DFT results

crystal, space group, case, theory, density of states within about 0.2 eV of the Fermi level [states/eV per atom]
PbSiGe2, C2/m, under uniaxial strain of +1% in the [010] direction, AM05, 0.076